DFT results

1. a-SiO₂ (4.1 OH/nm²), reaction O-H* + MoOF4 → O-MoOF3* + HF at a full inhibitor layer of acetic acid (bound by AcOH + OH* → C2H3O2* + H2O; 3.4 per nm²), less one molecule per cell,, 1.45 nm² cell, gas at 10 Pa: transition-state theory on ωB97M-V//r²SCAN+rVV10 (remark: not checked against measurements; one patch of a glass that a learned potential made; the slab has a lower form; with estimated vibrations) log₁₀ of the net reaction rate per surface site (s⁻¹) at 250 °C, side reactions ignored -2.0, log₁₀ of the net reaction rate per surface site (s⁻¹) at 400 °C, side reactions ignored -1.7, log₁₀ of the net reaction rate per surface site (s⁻¹) at 550 °C, side reactions ignored -1.5
2. MoI* on Si-terminated Mo₃Si(110): r²SCAN+rVV10//rev-vdW-DF2 (remark: the same calculation in rev-vdW-DF2 missed its lab check) formation energy w.r.t. Mo(s) + HI(g) + H₂(g) -1.02 eV
3. Zr₃Al (#221), Al vacancy defect: r²SCAN + defect scattering theory (remark: not checked against measurements) residual resistivity per atomic percent in the dilute limit 5.52 μΩ cm per at.%
4. [Co(C₂H₃N₃)₂(H₂O)₄]²⁺(aq), octahedral, quartet, ligand bound by 2 ring N, protonated at ring N ×2; ligand, in any protonation state: 1,2,4-triazole: ωB97M-V/SMD//B3LYP-D4 with 12 explicit outer waters combined IAO charge of all outer-sphere H2O molecules 0.42 e
5. a rearranged form of amorphous Ta2O5 with OH, after adsorbing 1.6 HF per nm², 1.27 nm² cell: RPBE//r²SCAN+rVV10 (remark: one patch of a glass that a learned potential made) ΔE_vac vs. the unmodified surface (referenced to the potential deep in the slab) 0.51 eV
6. Zn_Ni defect 0.5 Å beneath the Ni/Si-terminated (111) surface of NiSi, axes b < a < c: BEEF-vdW on rescaled rev-vdW-DF2 geometries (remark: the same calculation in rev-vdW-DF2 missed its lab check on pure metals) formation energy of substitutional Zn on the Ni site, referenced to solid Zn and ferromagnetic solid Ni 0.64 eV, segregation energy E_seg with respect to the same type of site at a depth of 4.0 Å (negative if this site is favoured) -1.37 eV
7. the reaction H2* + Cl* → HCl* + H* on Ru(0001) precovered with 6.9 Cl per nm², 1.02 nm² cell: RPBE//rev-vdW-DF2 (remark: an adsorbed state may be short-lived) E_a of the reverse step, with the products adsorbed apart as the reference 1.26 eV
8. (Mg, H) co-doped rutile TiO₂ (1 Ti-site Mg and 2 interstitial H in 16 f.u.), lowest arrangement found, stress-free, space group P1, the ideal rutile cell's axes a ≤ b: GGA-PBEsol (remark: not checked against measurements; the rutile cell can't hold a distortion that may lower it; functionals disagree on whether it's polar; undoped rutile TiO2 comes out much too soft; includes local shifts around the defects) site-averaged Ti polar displacement δ_a 0.000 Å, average polar shift of Ti in the b direction 0.001 Å, average c-axis polar displacement of titanium atoms 0.007 Å
9. gas-phase reaction SiH2(NHtBu)2 → SiH2(NH2)(NHtBu) + Me2C=CH2: PBE0-D3(BJ) (remark: not checked against measurements) ΔH‡ (298 K), one step 293.2 kJ/mol, one-step entropy change on activation at 298 K and 1 bar -4 J/(mol K)
10. amorphous Ga2O3, O atom (bonded to 3 Ga; 3.16 Å from the defect) at an O vacancy holding one H (charge +1; as H on metal; the missing O was bonded to 3 Ga; nearest metals Ga at 1.8 Å, Ga at 1.8 Å, Ga at 2.6 Å, Ga at 3.1 Å and Ga at 3.4 Å): HSE06 on r²SCAN geometries (remark: such values missed their lab check; a learned potential made the glass) electric quadrupole coupling constant C_Q of the O-17 nucleus 6.92 MHz
11. CH₂NH adsorbate on the silicon-terminated (112) face of tetragonal-phase WSi₂: rev-vdW-DF2 (remark: this method missed its lab check on binding energies) free energy of adsorption with harmonic vibrational contributions at 200 °C and 10 Pa -0.51 eV, free energy of adsorption with harmonic vibrational contributions at 300 °C and 10 Pa -0.24 eV, free energy of adsorption with harmonic vibrational contributions at 400 °C and 10 Pa 0.02 eV
12. gas-phase dissociation AsH(OMe)⁺ → As(OMe)⁺ + H: ωB97M-V//ωB97X-D3(BJ) (remark: not checked against measurements) E_diss at 0 K 2.88 eV
13. slab model of the tetragonal HfO₂ (100) surface (P42/nmc, free-standing, 8 cation layers), indexed on a 3.6 × 3.6 × 5.2 Å cell, with 1 HCl taken up on each face per 37 Å² cell: r²SCAN+rVV10 (remark: not checked against measurements) surface stress along the 5.16 Å cell edge (tensile positive) -1.23 N/m, surface stress τ transverse to the 5.16 Å unit-cell edge (τ > 0 tensile) 2.25 N/m, abs. shear surface stress (along the 5.16 Å cell axis) 0.74 N/m
14. interstitial B at the Σ11 (113)[1-10] symmetric tilt grain boundary in L12 Al3Sc, 1.81 solute atoms per nm²: PBEsol + Landauer transport (remark: the same calculation in r2SCAN missed its lab check on pure metals' clean boundaries; may not be converged) increase in resistance-area product over the clean boundary -0.24 fΩ m², area-normalized resistance 1.48 fΩ m², 1 − T̄ (T̄ = mean electron transmission probability) 45.9 %, Landauer conductance per unit area 0.3111 ×10¹⁵ S/m²
15. Si_Ru at the Σ5(210)[001] STGB in RuAl (CsCl structure), 2.51 solute atoms per nm²: LAK + Landauer transport (remark: the same calculation in r2SCAN missed its lab check on pure metals' clean boundaries; the solute changed the boundary's structure; may not be converged) increase in resistance-area product over the clean boundary 0.76 fΩ m², area-normalized resistance 2.70 fΩ m², 1 − T̄ (T̄ = mean electron transmission probability) 78.2 %, Landauer conductance per unit area 0.2894 ×10¹⁵ S/m²
16. Rb₂Au₃Tl (#51), r2SCAN structure, axes a < b < c: LAK + Boltzmann transport with a constant mean free path (remark: not checked against measurements) three-axis average of the transverse orbital MR at a field-mean free path product of 100 T nm 4.5 %, three-axis average of the transverse orbital MR at a field-mean free path product of 1000 T nm 180 %, longitudinal orbital MR (three-axis average, field × mean free path = 100 T nm) 1.6 %, longitudinal orbital MR (three-axis average, field × mean free path = 1000 T nm) 20 %